Simulation summary

the gas-phase reaction Ge(SH)4 → Ge(SH)3 + SH was studied in a collision-limit estimate on ωB97M-V//PBE0-D3(BJ) (remark: not checked against measurements), where its upper-limit estimate of log10(k∞ / s⁻¹) at T = 200 °C equals -14.8, its upper-limit estimate of log10(k∞ / s⁻¹) at T = 300 °C equals -9.1 and its upper-limit estimate of log10(k∞ / s⁻¹) at T = 400 °C equals -5.1.
Within a collision-limit estimate on PBE0-D3(BJ), the gas-phase reaction SbH2(OSiMe3) → SbH2 + OSiMe3 (remark: not checked against measurements) is found to have an upper-limit estimate of log10(k∞ / s⁻¹) at T = 200 °C of -17.1, an upper-limit estimate of log10(k∞ / s⁻¹) at T = 300 °C of -10.9 and an upper-limit estimate of log10(k∞ / s⁻¹) at T = 400 °C of -6.5.